Calculated properties

rutile GeO2 (space group P42/mnm), Mo on Ge's site, charge 0, spin 1, about D2h symmetry, nucleus: O with 3 Ge at 1.88 to 1.91 Å, 3.93 Å from the atom with the most spin, mean of 8 alike
functional: PBEsol on HSE06 geometries
isotropic hyperfine parameter a for ¹⁷O: -1.49 MHz
uniaxial hyperfine constant b of the oxygen-17 nucleus (A∥ = a + 2b): -0.24 MHz
¹⁷O quadrupolar coupling constant CQ: 7.77 MHz
atomic spin population (Voronoi partitioning): 0.002 electrons

alpha-quartz SiO2 (space group P3221), Te on O's site, charge +1, spin 1/2, about C1 symmetry, nucleus: O with 2 Si at 1.62 to 1.63 Å, 3.12 Å from the atom with the most spin
functional: PBEsol on HSE06 geometries
isotropic hyperfine parameter a for ¹⁷O: -21.6 MHz
uniaxial hyperfine constant b of the oxygen-17 nucleus (A∥ = a + 2b): -5.97 MHz
¹⁷O quadrupolar coupling constant CQ: -5.06 MHz
atomic spin population (Voronoi partitioning): 0.053 electrons